[r2SCAN+rVV10] tetragonal (P42/nmc) HfO2 with Ba on 6.25% of the cation sites and Ta on 12.5% of the cation sites, stress-free, one quasi-random Hf26Ta4Ba2O64 cell (remark: the tetragonal cell is distorted, and is tetragonal only on average): mass density ρ = 10.119 g/cm3, effective polar phonon frequency = 244 cm⁻¹
[r2SCAN ΔSCF on r2SCAN+rVV10 geometries] Si0.5Ge0.5(100)-(2×1), with one H on each dimer atom, surface Ge atom (bonded to H and 2 Ge, and to C of the adsorbate; 0.1 Å above the adsorbate-free surface's top heavy atom) beside reacted C2H2 (inserted into a surface Ge-Si bond), coverage 0.82 per nm² (remark: one random arrangement of the alloy; a 3p hole stands in for the 3d one; other products may be lower): Ge 3d5/2 binding energy (referenced to the vacuum level of the adsorbate-free surface, calibrated to one measured line) = 34.04 eV, Ge 3d5/2 BE shift from the substrate signal = 0.41 eV, initial-state component of the Ge 3d5/2 binding energy shift with respect to the substrate line = 0.05 eV, final-state term of ΔE_B(Ge 3d5/2) relative to the substrate peak = 0.36 eV
[HSE06 on r2SCAN+rVV10 geometries] perovskite BaZrO3 with 1 Al for Zr and 1 F for O in 8 formula units, lowest arrangement found, stress-free, space group P4 (remark: not checked against measurements; its symmetry isn't settled): calculated bandgap energy = 4.58 eV
[HSE06] tetragonal magnesium fluoride, Mg-site Bi (remark: spin-orbit coupling matters here, and is left out; the host's gap may be too narrow): E(-2/-3) - E_VBM = 9.07 eV, E_CBM - E(-2/-3) = 0.39 eV
[HSE06 ΔSCF on r2SCAN geometries] monoclinic hafnium oxide (space group P2_1/c, no. 14), Hf-site Mg adjacent to Hf-site Nb, charge -1, atom: O with 1 Nb at 1.87 Å, 1 Hf at 2.08 Å and 1 Mg at 2.27 Å, 1.9 Å from the defect (remark: such values missed their lab check): oxygen 1s core-electron binding energy minus its value at the same site in the defect-free lattice = -0.08 eV, O 1s core-level binding energy shift relative to the average over O sites in the perfect crystal = -0.34 eV
[ωB97M-V/C-PCM//B3LYP-D4] the aqueous reaction Si(CH3)2(OSiH3)(CH2CH2CF3) + H3PO4 → Si(CH3)2(CH2CH2CF3)(OP(O)(OH)2) + SiH3(OH), undissociated molecules at 1 mol/L in pure water, no explicit solvent (remark: checked against only a few measurements): Gibbs free energy of reaction at 25 °C = 11.4 kJ/mol
[DD-PBE0 on r2SCAN geometries] excess W atom in non-crystalline GeS2, mean over cells' lowest sites (remark: not checked against measurements; a learned potential made the glass; charge or spin leaves the guest in some cells; the guest binds to a flaw of the glass in some cells; an electronic state is unsure): E(+2/+1) - E_VBM = 0.62 eV
[HSE06 at r2SCAN's lattice] zinc blende ZnS (space group F-43m, no. 216), H at an interstitial site adjacent to H at an interstitial site, charge 0, D2d symmetry: d(H–H) at the defect (64-site cell, 1 k-point) = 0.745 Å
[ωB97M-V/C-PCM//B3LYP-D4] aqueous-phase scission of the tungsten–oxygen bond in WO2(OH)-OWO2OH (a molecular model for WO3) by HF, 1 further explicit water, etchant at 1 mol/L, a path on which the metal first binds the new group (remark: this method missed its lab check; includes the metal's uptake of water; the metal may hold too few waters; forms with a further bridge, which can be much lower, were left out): ΔG_RC relative to isolated reactants (T = 25 °C) = 26.6 kJ/mol, relative Gibbs energy of TS1 (W-F bond forming and H transfer, 25 °C, separated reactants taken as zero) = 0.8 kJ/mol, relative Gibbs energy ΔG of the intermediate (bond uncleaved, incoming non-water group bound to the metal, 25 °C, separated reactants as zero) = -46.9 kJ/mol, Gibbs energy ΔG of the post-reactive complex relative to the reactants at infinite separation (25 °C) = -1.4 kJ/mol
[r2SCAN] amorphous In-Ga oxide (In:Ga = 1:2), O atom (bonded to 3 Ga; 3.33 Å from the defect) at an O vacancy (charge 0; the missing O was bonded to 3 Ga; nearest metals Ga at 1.6 Å, Ga at 2.0 Å, Ga at 2.1 Å, In at 3.3 Å and Ga at 3.4 Å) (remark: not checked against measurements; a learned potential made the glass; includes a lasting rearrangement of the glass; with the core hole its sign may differ): O 1s binding energy shift in the initial-state approximation, relative to the O mean in the pristine film = 0.50 eV, O 1s binding energy shift without final-state effects, relative to the same atom in the absence of the defect = 0.28 eV
[r2SCAN+rVV10] Si(110):H (1 H per top Si), etch step (*Si)(*SiH)2Si• + BCl3(g) → (*Si)(*SiH)2SiCl + BCl2(g) (the dangling bond taking Cl from BCl3), 1.25 nm² cell (remark: so low a frequency is only rough): transition-state imaginary frequency ν‡ (lower limit) = 173 cm⁻¹
[TASK] interstitial O near the interface of amorphous HfO2 on monolayer WS2, 0.3 Å into the monolayer WS2 from interface 1, bonded to 3 Hf at charge +1, bonded to 3 Hf at charge -2 (remark: one site in one model; a metastable level in HSE06; the glass itself may hold the carrier; its depth differs with its charge; the same calculation in HSE06 missed its lab check): trap level E_t(-1/-2) measured from E_V of the WS2 monolayer = 0.03 eV
[r2SCAN+rVV10//rev-vdW-DF2] reaction Ru(Me-amd)2(CO)2(g) + HCHO(g) → Ru(s) + 2 C2H2(g) + 4 HCN(g) + 3 CO(g) + 6 H2(g), Me-amd: N,N'-dimethylacetamidinate (remark: this method missed its lab check, putting depositions too far uphill): electronic energy of reaction = 15.84 eV, thermodynamic driving force as ΔG of reaction at 200 °C, each gas at 1 bar = 5.25 eV, thermodynamic driving force as ΔG of reaction at 300 °C, each gas at 1 bar = 3.44 eV, thermodynamic driving force as ΔG of reaction at 400 °C, each gas at 1 bar = 1.61 eV
[r2SCAN] WC (space group P-6m2), free-standing 0.71 nm thick (0001) film, 5 atomic layers, both faces W-terminated, with 6.8 N atoms/nm² adsorbed in an ordered layer on the top face: N(E_F) per atom of the conductor = 0.329 states/(eV atom)
[r2SCAN] α-quartz silica, Si-site C adjacent to Cu at an interstitial site, charge 0, C1 symmetry, local vibrational mode: the 3rd highest of 3, in a phonon gap (remark: its lab check passed, but had no case like this): harmonic vibrational frequency = 953 cm⁻¹, vibrational frequency in the harmonic approximation with the defect's C labelled as ¹³C rather than ¹²C = 940 cm⁻¹
[r2SCAN on r2SCAN+rVV10 geometries] OH-terminated bixbyite In2O3(111) with a bridging OH density of 3.4 nm⁻², surface In atom (bonded to 5 O; 1.5 Å below the adsorbate-free surface's top heavy atom) beside the adsorbed product of the step O-ZnEt* + H2O → O-Zn(OH)* + C2H6 (earlier: ZnEt2 binds at O-H and loses Et as C2H6), coverage 0.56 per nm² (remark: the product may have lower forms): initial-state Bader charge of In (no core hole) = 1.88 e, Bader charge of In with the core hole (hole charge included) = 2.28 e